{"compound": "NaCl-type tin antimonide", "method": "DFT-r2SCAN", "B0 [GPa]": 58}
{"compound": "Sc2Rh4TlAl", "space_group": "#123", "method": "MACE-MPA-0 (machine-learned potential)", "B0 [GPa]": 156}
{"compound": "C2H8Cl2N4S2Zn", "space_group": "#2", "method": "MACE-MPA-0+D3(BJ) (machine-learned potential)", "B0 [GPa]": 13}
{"compound": "Ni5SnP", "space_group": "#123", "method": "DFT-r2SCAN", "B0 [GPa]": 194}
{"compound": "Rb3KIn4As4H4", "space_group": "#160", "method": "PET-OMAD-S (machine-learned potential)", "B0 [GPa]": 27}
{"compound": "ordered HfS0.2Se1.8", "space_group": "#156", "method": "rVV10", "B0 [GPa]": 36}
{"compound": "AgPbSeF", "space_group": "#129", "method": "vdW-DF3-opt1", "B0 [GPa]": 66}
{"compound": "Pt2Cu3", "space_group": "#139", "method": "HSEsol", "B0 [GPa]": 197}
{"compound": "Sr2LaTaO6", "space_group": "#148", "method": "SevenNet-l3i5 (machine-learned potential)", "B0 [GPa]": 116}
{"compound": "Ba3GaO", "space_group": "#221", "method": "DFT-PBEsol", "B0 [GPa]": 37}
{"compound": "Sc6CuAuAl4", "space_group": "#139", "method": "DFT-PBEsol", "B0 [GPa]": 89}
{"compound": "UPd4Sn", "space_group": "#216", "method": "DFT-PBEsol", "remark": "doubtful", "B0 [GPa]": 162}
{"compound": "Pt5Ni4Co", "space_group": "#123", "method": "EAM (force field)", "B0 [GPa]": 218}
{"compound": "TaMoW2Co8", "space_group": "#156", "method": "PET-OMat-S (machine-learned potential)", "B0 [GPa]": 221}
{"compound": "K2MnBr4", "space_group": "#139", "system": "in the unit cell of Rb2MnBr4", "method": "DFT-r2SCAN", "B0 [GPa]": 14}
{"compound": "inverse perovskite La3InO", "method": "MACE-MPA-0 (machine-learned potential)", "B0 [GPa]": 69}
{"compound": "AuAg3", "space_group": "Pmm2", "method": "PET-OMAD-S (machine-learned potential)", "B0 [GPa]": 127}
{"compound": "In2Al4As3Sb3", "space_group": "P3m1", "method": "PET-OMAD-S+D3(BJ) (machine-learned potential)", "B0 [GPa]": 57}
{"compound": "NiAgIr6", "space_group": "#123", "system": "in the unit cell of PtAgIr6", "method": "DFT-r2SCAN", "B0 [GPa]": 255}
{"compound": "Nb2TiTa5", "space_group": "#44", "method": "MACE-MPA-0 (machine-learned potential)", "B0 [GPa]": 170}
{"compound": "ScMnGe", "space_group": "#189", "method": "SevenNet-l3i5 (machine-learned potential)", "B0 [GPa]": 100}
{"compound": "Zr3GeAs", "space_group": "Cmcm", "method": "PET-OMAD-S (machine-learned potential)", "B0 [GPa]": 115}
{"compound": "Nb2Ge", "space_group": "I4/mmm", "method": "DFT-r2SCAN", "B0 [GPa]": 180}
{"compound": "Nb4CrB6", "space_group": "#65", "method": "PET-OMat-S (machine-learned potential)", "B0 [GPa]": 265}